{"formula": "Ni3AgCu2Al2", "sg": "Pmmm", "xc": "GGA-PBEsol", "bulk modulus K [GPa]": 171}
{"formula": "C2Mo2Ta", "sg": "R-3m", "xc": "GGA-PBEsol", "softest optical mode frequency at q = 0 (negative if unstable) [1/cm]": 115.2}
{"formula": "HfPt6Y", "sg": "P4/mmm", "xc": "HSE", "DOS within ~0.2 eV of E_F [states/eV per atom]": 0.339}
{"formula": "Br2NbO", "sg": "C2", "xc": "r2SCAN+D3(BJ)", "ΔH_f [eV atom⁻¹]": -1.9}
{"formula": "O4PtSn", "sg": "I41md", "xc": "HSE", "ΔH_f [eV atom⁻¹]": -1.1}
{"formula": "CsInTe2", "sg": "Ama2", "xc": "GGA-PBEsol", "ΔH_f [eV atom⁻¹]": -0.6}
{"formula": "Cu3Rh5", "sg": "Cmmm", "case": "keeping the Pt5Cu3 lattice", "xc": "r²SCAN", "mean nearest-neighbour (NN) spacing [angstrom]": 2.676, "mean Rh-site bond distance (CN = 12) [angstrom]": 2.706}
{"formula": "ordered Hf0.5Ti0.5Br3", "sg": "P-31m", "case": "(11-20) biaxial strain, ε = +4.5%", "xc": "MGGAC", "remark": "doubtful: the cells may be in different spin or electronic states, so their differences needn't come from the stated change", "largest on-site spin moment [μ_B]": 1.494}
{"formula": "Ba2LaO6Sb", "sg": "R-3", "case": "(0001) biaxial strain, ε = -1%", "xc": "GGA-PBEsol", "volume [Å³/atom]": 16}
{"formula": "B2CoGaO6", "sg": "R-3", "case": "antiferromagnetic order between adjacent (0001) planes", "xc": "SOGGA11", "remark": "doubtful: it includes the strain energy of another functional's geometry", "total energy with respect to the ferromagnetically initialised solution [meV per Co atom]": -799.1}
{"formula": "Fr2H6Ti", "sg": "P-3m1", "xc": "r²SCAN", "bulk modulus K [GPa]": 13}
{"formula": "Co5Al", "sg": "P-62m", "case": "at 8 GPa", "xc": "r²SCAN", "remark": "doubtful", "volume [Å³/atom]": 11}
{"formula": "S3Te4Zn7", "sg": "R3m", "xc": "SevenNet-0 (machine-learned potential)", "G_Hill [GPa]": 14.59, "E_VRH [GPa]": 39.88, "C11 [GPa]": 71.04, "C12 [GPa]": 39.65, "C13 [GPa]": 34.56, "C33 [GPa]": 91.19}
{"formula": "Cl8Hg2K2Pd", "sg": "C2/m", "case": "+3% biaxial strain parallel to (100), zero out-of-plane strain", "xc": "GGA-PBEsol", "remark": "doubtful", "harmonic average of the effective mass of holes over crystal directions [m0]": 2.981}
{"formula": "HfZr3O8", "sg": "P-4m2", "xc": "GGA-PBEsol", "volume [Å³/atom]": 11}
{"formula": "Ga5Al3Se5S3", "sg": "P3m1", "case": "at 4.5 GPa", "xc": "TASK", "harmonic average of the effective mass of holes over crystal directions [m0]": 0.568}